1. Ru-Al compound Ru2Al3 [I4/mmm, No. 139], V_Ru–F complex, nearest neighbors of F: 5 Al: DFT (r2SCAN) (remark: not checked against measurements) ZPE-uncorrected E_bind(F_i–vacancy) with attraction taken as positive 3.15 eV, binding energy E_b between the vacancy and the F interstitial (zero-point vibrations included, positive if binding is favourable) 3.16 eV
2. TiAlN2 [I41/amd], F trapped at a vacancy of Ti, F next to 2 Ti and 5 N and 1 Al, one Al atom moved from its own site to a site of Ti: r2SCAN+rVV10 on rescaled r2SCAN geometries (remark: not checked against measurements; the lone vacancy reconstructs, with one Al atom moved from its own site to a site of Ti) ZPE-uncorrected E_bind(F_i–vacancy) with attraction taken as positive 1.58 eV, trapping energy of interstitial fluorine at the vacancy (positive if trapping is favourable, including r2SCAN zero-point energy) 1.57 eV
3. tantalum nitride TaN [P-62m, No. 189], V_Ta–F complex, most stable of the nonequivalent Ta vacancy sites, F with 3 Ta and 6 N neighbors: RPBE on rescaled r2SCAN geometries (remark: not checked against measurements) ZPE-uncorrected E_bind(F_i–vacancy) with attraction taken as positive 1.85 eV, trapping energy of interstitial fluorine at the vacancy (positive if trapping is favourable, including r2SCAN zero-point energy) 1.86 eV
4. molybdenum silicide Mo3Si [Pm-3n, No. 223], V_Si–F complex, nearest neighbors of F: 5 Mo: r2SCAN+rVV10 on rescaled r2SCAN geometries (remark: not checked against measurements) ZPE-uncorrected E_bind(F_i–vacancy) with attraction taken as positive 3.24 eV, trapping energy of interstitial fluorine at the vacancy (positive if trapping is favourable, including r2SCAN zero-point energy) 3.26 eV
5. TiAl3 [I4/mmm], F trapped at a vacancy of Ti, F next to 3 Al: DFT (r2SCAN) (remark: not checked against measurements) ZPE-uncorrected E_bind(F_i–vacancy) with attraction taken as positive 1.61 eV, binding energy E_b between the vacancy and the F interstitial (zero-point vibrations included, positive if binding is favourable) 1.63 eV
6. Au-Al compound AuAl2 [Fm-3m, No. 225], V_Au–F complex, nearest neighbors of F: 2 Al: r2SCAN+rVV10 on rescaled r2SCAN geometries (remark: not checked against measurements) ZPE-uncorrected E_bind(F_i–vacancy) with attraction taken as positive 1.91 eV, trapping energy of interstitial fluorine at the vacancy (positive if trapping is favourable, including r2SCAN zero-point energy) 1.91 eV
7. Ni3Si [Pm-3m], F trapped at a vacancy of Si, F next to 12 Ni: PBEsol on rescaled r2SCAN geometries (remark: not checked against measurements; it has a very soft mode at the vacancy, so its vibrations are rough) trapping energy of interstitial fluorine at the vacancy (positive if trapping is favourable, including r2SCAN zero-point energy) 3.01 eV
8. Rh-Al compound RhAl [Pm-3m, No. 221], V_Al–F complex, F coordination: 8 Rh + 6 Al: r2SCAN+rVV10 on rescaled r2SCAN geometries (remark: not checked against measurements) ZPE-uncorrected E_bind(F_i–vacancy) with attraction taken as positive 1.61 eV, trapping energy of interstitial fluorine at the vacancy (positive if trapping is favourable, including r2SCAN zero-point energy) 1.65 eV
9. Al [Fm-3m, No. 225], bound vacancy–fluorine pair, nearest neighbors of F: 3 Al: DFT (r2SCAN) (remark: not checked against measurements) ZPE-uncorrected E_bind(F_i–vacancy) with attraction taken as positive 1.09 eV, binding energy E_b between the vacancy and the F interstitial (zero-point vibrations included, positive if binding is favourable) 1.08 eV
10. Ni [Fm-3m], F trapped at a vacancy, ferromagnetic, F next to 9 Ni: r2SCAN on rescaled RPBE geometries (remark: not checked against measurements; this functional tends to overestimate metals' moments) ZPE-uncorrected E_bind(F_i–vacancy) with attraction taken as positive 2.39 eV, energy released on trapping interstitial fluorine at the vacancy (positive if exothermic, with RPBE zero-point correction) 2.44 eV
11. Co [Fm-3m, No. 225], bound vacancy–fluorine pair, FM order, CN(F–Co) = 9: PBEsol on rescaled RPBE geometries (remark: not checked against measurements) ZPE-uncorrected E_bind(F_i–vacancy) with attraction taken as positive 2.65 eV, energy released on trapping interstitial fluorine at the vacancy (positive if exothermic, with RPBE zero-point correction) 2.70 eV
12. Pt-Al compound PtAl2 [Fm-3m, No. 225], V_Pt–F complex, nearest neighbors of F: 2 Al: DFT (r2SCAN) (remark: not checked against measurements; a lower, broken-up form of the interstitial isn't counted) ZPE-uncorrected E_bind(F_i–vacancy) with attraction taken as positive 2.40 eV, binding energy E_b between the vacancy and the F interstitial (zero-point vibrations included, positive if binding is favourable) 2.41 eV
13. Ni3Al [Pm-3m], F trapped at a vacancy of Al, F next to 1 Al and 2 Ni, one Ni atom moved from its own site to a site of Al: r2SCAN+rVV10 on rescaled r2SCAN geometries (remark: not checked against measurements; run without spin, though r2SCAN would give the crystal moments) ZPE-uncorrected E_bind(F_i–vacancy) with attraction taken as positive 2.51 eV, trapping energy of interstitial fluorine at the vacancy (positive if trapping is favourable, including r2SCAN zero-point energy) 2.55 eV
14. ruthenium silicide RuSi [Pm-3m, No. 221], V_Ru–F complex, F coordination: 3 Si + 1 Ru: PBEsol on rescaled r2SCAN geometries (remark: not checked against measurements) ZPE-uncorrected E_bind(F_i–vacancy) with attraction taken as positive 3.09 eV, trapping energy of interstitial fluorine at the vacancy (positive if trapping is favourable, including r2SCAN zero-point energy) 3.12 eV
15. ScAl [Pm-3m], F trapped at a vacancy of Al, F next to 1 Al and 4 Sc: PBEsol on rescaled r2SCAN geometries (remark: not checked against measurements) ZPE-uncorrected E_bind(F_i–vacancy) with attraction taken as positive 1.28 eV, trapping energy of interstitial fluorine at the vacancy (positive if trapping is favourable, including r2SCAN zero-point energy) 1.27 eV
16. iridium oxide IrO2 [P42/mnm, No. 136], V_Ir–F complex, F surrounded by 2 Ir and 1 O, with matrix O pushed off the regular sites: DFT (r2SCAN) (remark: not checked against measurements) ZPE-uncorrected E_bind(F_i–vacancy) with attraction taken as positive 1.38 eV, binding energy E_b between the vacancy and the F interstitial (zero-point vibrations included, positive if binding is favourable) 1.39 eV
17. Os-Al compound OsAl [Pm-3m, No. 221], V_Al–F complex, F adjacent to 2 Al, after one Os hops from its regular site into the Al vacancy: PBEsol on rescaled r2SCAN geometries (remark: not checked against measurements; the lone vacancy reconstructs, with one Os atom moved from its own site to a site of Al) ZPE-uncorrected E_bind(F_i–vacancy) with attraction taken as positive 3.36 eV, trapping energy of interstitial fluorine at the vacancy (positive if trapping is favourable, including r2SCAN zero-point energy) 3.39 eV
18. Rh [Fm-3m, No. 225], bound vacancy–fluorine pair, nearest neighbors of F: 9 Rh: RPBE on rescaled r2SCAN geometries (remark: not checked against measurements) ZPE-uncorrected E_bind(F_i–vacancy) with attraction taken as positive 3.19 eV, trapping energy of interstitial fluorine at the vacancy (positive if trapping is favourable, including r2SCAN zero-point energy) 3.25 eV
19. Ru [P63/mmc], F trapped at a vacancy, F next to 3 Ru: RPBE on rescaled r2SCAN geometries (remark: not checked against measurements) ZPE-uncorrected E_bind(F_i–vacancy) with attraction taken as positive 4.17 eV, trapping energy of interstitial fluorine at the vacancy (positive if trapping is favourable, including r2SCAN zero-point energy) 4.22 eV
20. Ni-Al compound NiAl [Pm-3m, No. 221], V_Ni–F complex, nearest neighbors of F: 2 Al: RPBE on rescaled r2SCAN geometries (remark: not checked against measurements) ZPE-uncorrected E_bind(F_i–vacancy) with attraction taken as positive 1.94 eV, trapping energy of interstitial fluorine at the vacancy (positive if trapping is favourable, including r2SCAN zero-point energy) 1.96 eV
21. titanium nitride TiN [Fm-3m, No. 225], V_N–F complex, F coordination: 6 Ti + 12 N: PBEsol on rescaled r2SCAN geometries (remark: not checked against measurements) ZPE-uncorrected E_bind(F_i–vacancy) with attraction taken as positive 5.70 eV, trapping energy of interstitial fluorine at the vacancy (positive if trapping is favourable, including r2SCAN zero-point energy) 5.76 eV
22. Ta2N [P-31m], F trapped at a vacancy of N, the lowest of the inequivalent N sites, F next to 4 Ta and 2 N: RPBE on rescaled r2SCAN geometries (remark: not checked against measurements; includes the vacancy's move to another kind of site) ZPE-uncorrected E_bind(F_i–vacancy) with attraction taken as positive 0.83 eV, trapping energy of interstitial fluorine at the vacancy (positive if trapping is favourable, including r2SCAN zero-point energy) 0.83 eV
23. Nb-Al compound NbAl3 [I4/mmm, No. 139], V_Nb–F complex, nearest neighbors of F: 2 Al: PBEsol on rescaled r2SCAN geometries (remark: not checked against measurements) ZPE-uncorrected E_bind(F_i–vacancy) with attraction taken as positive 2.40 eV, trapping energy of interstitial fluorine at the vacancy (positive if trapping is favourable, including r2SCAN zero-point energy) 2.42 eV
24. Cu [Fm-3m, No. 225], bound vacancy–fluorine pair, nearest neighbors of F: 12 Cu: r2SCAN+rVV10 on rescaled r2SCAN geometries (remark: not checked against measurements; it has a very soft mode at the vacancy, so its vibrations are rough) trapping energy of interstitial fluorine at the vacancy (positive if trapping is favourable, including r2SCAN zero-point energy) 2.28 eV